First-principles data

SevenNet-0+D3(BJ) (machine-learned potential) predicts that a freestanding sheet of BiAs2SbSe3Te3 has a mixing energy relative to isostructural Bi3SbSe3Te3 and As3SbSe3Te3 sheets of 9.497 meV/atom.